With r²SCAN, we obtain for K3As2Te4 (C2/c) a net spin moment of 0.0 μ_B/atom.
Calculations on ThCr2Ge2C (P4/mmm) with r2SCAN+rVV10 yield a net spin moment of 0.0 μ_B/atom.
Calculations on Y3CuO (Cmcm) with GGA-PBEsol yield a net spin moment of 0.0 μ_B/atom.
Calculations on K4Pt2C4H (Cm) with r2SCAN+rVV10 (remark: the magnetic order is undecided) yield a net spin moment of 0.1 μ_B/atom.
With r2SCAN+rVV10, we obtain for α-As2Te3 (C2/m) a net spin moment of 0.0 μ_B/atom.
With r2SCAN+rVV10, we obtain for TiNbSe5 (P-1) a net spin moment of 0.0 μ_B/atom.
Calculations on CaLaCrMoO6 (Pc) with r²SCAN yield a net spin moment of 0.1 μ_B/atom.
Calculations on Ga2Se3 (gallium sesquiselenide) (C2/c) with r²SCAN yield a net spin moment of 0.0 μ_B/atom.
Calculations on pseudobrookite-type ferrous dititanate with HSE yield a net spin moment of 0.0 μ_B/atom.
With HSE06+D3, we obtain for Hg2Ga(BC4N4)3(CN)4 (P3m1) a net spin moment of 0.0 μ_B/atom.
With GGA-PBEsol, we obtain for Sc6Mg2C (Fm-3m) a net spin moment of 0.0 μ_B/atom.
With r²SCAN, we obtain for TmMn6Ge6 (P6/mmm) (remark: 4f moments left out) a net spin moment of 0.0 μ_B/atom.
Calculations on Mg4CdS5 (I-4m2) with r²SCAN yield a net spin moment of 0.0 μ_B/atom.
With r2SCAN+rVV10, we obtain for AcVO3 (Pm-3m) a net spin moment of 0.0 μ_B/atom.
With r2SCAN+rVV10, we obtain for Hg2I3Br (Cm) a net spin moment of 0.0 μ_B/atom.
Calculations on Ag3ScCl6 (R-3) with r2SCAN+rVV10 yield a net spin moment of 0.0 μ_B/atom.
Calculations on Hf2Ga2Al (Fdd2) with r²SCAN yield a net spin moment of 0.0 μ_B/atom.
With r²SCAN, we obtain for double perovskite Ca2FeOsO6 a net spin moment of 0.2 μ_B/atom.
With r²SCAN, we obtain for AgCuAl2O4 (P-6m2) a net spin moment of 0.0 μ_B/atom.
Calculations on KLaS2 (potassium lanthanum sulfide) (R-3m) with HSE yield a net spin moment of 0.0 μ_B/atom.
With r2SCAN+rVV10, we obtain for HfSnO3 (Amm2) a net spin moment of 0.0 μ_B/atom.
Calculations on Ag8Al7MoO16 (P-3m1) with r2SCANh (remark: the magnetic order is undecided) yield a net spin moment of 0.0 μ_B/atom.
With HSE06+D3, we obtain for InAsO3 (Pnma) a net spin moment of 0.0 μ_B/atom.
With r2SCAN+rVV10, we obtain for HgIn4Te3 (P2/c) a net spin moment of 0.0 μ_B/atom.